Calculated properties

PBE+D3(BJ) gives ZnSe (P4/nmm, No. 129) (-1.5% biaxial strain in the (001) plane) a ΔE vs. the undeformed cell of 2.535 meV per atom and a mean biaxial stress (tension positive) of -1.208 GPa.